Simulation summary

At the LAK on r²SCAN geometries level, Y-substituted GaN (P63mc, Ga-site dopant fraction 6.25%, dopant concentration 2.7×10²¹ cm⁻³) (without spin-orbit coupling, periodic arrangement of neutral dopant atoms, undoped bulk r2SCAN cell dimensions) (remark: not checked against measurements) shows a CB velocity ratio (doped/undoped, corrected for zone folding, at the EF expected for 1 e⁻ per dopant) of 0.97, a spectral weight retained by the unfolded CB at the energy that one electron per dopant would fill it to of 89 %, an Y-projected weight of the conduction band at the EF expected for one electron per dopant of 3.5 % and a CB weight on replaced host atom (undoped, at EF for n = N_dopant) of 2.3 %. At the LAK on r²SCAN geometries level, Ta-doped cubic SrTiO3 (Pm-3m) with 3.7% of the Ti sites substituted (6.2×10²⁰ cm⁻³) (without spin-orbit coupling, periodic arrangement of neutral dopant atoms, undoped bulk r2SCAN cell dimensions) (remark: not checked against measurements; forms that distort the whole host were lower) shows a band velocity at the Fermi surface normalized to the undoped band's (corrected for the dopant array's band folding) of 1.01, an unfolded spectral weight at the Fermi level of 99 %, a Ta character of the band at the Fermi surface of 1.8 % and a replaced-atom character of the undoped band at the Fermi surface of 3.6 %. According to r2SCAN, AlP:C (F-43m, N_C = 7.6×10²⁰ cm⁻³, 3.12% of P sites) (without spin-orbit coupling, periodic arrangement of neutral dopant atoms, undoped bulk r2SCAN cell dimensions) (remark: not checked against measurements) has a band velocity at the Fermi surface normalized to the undoped band's (corrected for the dopant array's band folding) of 0.98, an unfolded spectral weight at the Fermi level of 97 %, a C character of the band at the Fermi surface of 2.0 % and a replaced-atom character of the undoped band at the Fermi surface of 2.6 %. At the HSE06 on r²SCAN geometries level, Cd-substituted GaAlAs2 (P-4m2, 6.25% of Ga atoms replaced, dopant density 6.8×10²⁰ cm⁻³) (neutral dopants arranged periodically in an ordered alloy, fixed undoped r2SCAN cell, without spin-orbit interaction) (remark: not checked against measurements) shows a band velocity at the Fermi surface normalized to the undoped band's (corrected for the dopant array's band folding) of 0.95, an unfolded spectral weight at the Fermi level of 87 %, a Cd character of the band at the Fermi surface of 3.7 % and a replaced-atom character of the undoped band at the Fermi surface of 0.9 %. According to TASK on r²SCAN geometries, hafnium-doped α-Ga2O3 (R-3c), 3.12% Ga-site substitution, 1.3×10²¹ cm⁻³ (without spin-orbit coupling, periodic arrangement of neutral dopant atoms, undoped bulk r2SCAN cell dimensions) (remark: not checked against measurements) has a band velocity at the Fermi surface normalized to the undoped band's (corrected for the dopant array's band folding) of 0.98, an unfolded spectral weight at the Fermi level of 97 %, a Hf character of the band at the Fermi surface of 1.1 % and a replaced-atom character of the undoped band at the Fermi surface of 1.7 %. At the LAK on r²SCAN geometries level, SiGe:Be (F-43m, N_Be = 3.7×10²⁰ cm⁻³, 1.56% of Si sites) (neutral dopants arranged periodically in an ordered alloy, fixed undoped r2SCAN cell, without spin-orbit interaction) (remark: not checked against measurements; the mass is rough, as the band is strongly mixed) shows a band velocity at the Fermi surface normalized to the undoped band's (corrected for the dopant array's band folding) of 0.95. At the HSE06 on r²SCAN+rVV10 geometries level, 2H-MoS2 (P63/mmc) with a substitutional Se_S density of 7.7×10²⁰ cm⁻³ (2.08% of the S sublattice) (bulk layered material, ordered neutral dopants, lattice constants fixed at pristine r2SCAN+rVV10 values, SOC neglected) (remark: not checked against measurements) shows a CB velocity ratio (doped/undoped, corrected for zone folding, at the EF expected for 1 e⁻ per dopant) of 1.01, a spectral weight retained by the unfolded CB at the energy that one electron per dopant would fill it to of 98 %, a Se-projected weight of the conduction band at the EF expected for one electron per dopant of 0.7 % and a CB weight on replaced host atom (undoped, at EF for n = N_dopant) of 0.6 %. According to HSE06 on r²SCAN geometries, bulk GaAs (F-43m) in which P substitutes for 6.25% of the As (N_P = 1.4×10²¹ cm⁻³) (without spin-orbit coupling, periodic arrangement of neutral dopant atoms, undoped bulk r2SCAN cell dimensions) (remark: not checked against measurements) has a CB velocity ratio (doped/undoped, corrected for zone folding, at the EF expected for 1 e⁻ per dopant) of 0.99, a spectral weight retained by the unfolded CB at the energy that one electron per dopant would fill it to of 99 %, a P-projected weight of the conduction band at the EF expected for one electron per dopant of 2.9 % and a CB weight on replaced host atom (undoped, at EF for n = N_dopant) of 2.4 %.